Formula  System  Method  Remark  log10 of the rate constant from the adsorbed state in s⁻¹ at 250 °C
methylated amorphous SiO2 (a model of SiOCH), with 2.8 Si-CH3 and 1.4 OH per nm²  reaction O-H* + Ru(EtCp)(NC4H4) → O-Ru(NC4H4)* + EtCpH (Ru(EtCp)(NC4H4) = (ethylcyclopentadienyl)(pyrrolyl)ruthenium), 1.45 nm² cell, gas at 10 Pa  transition-state theory on ωB97M-V//r²SCAN+rVV10  r2SCAN+rVV10 missed its lab check on sticking probabilities; a lower path may exist; one patch of a glass that a learned potential made; the slab may have a lower form; with estimated vibrations  -12.5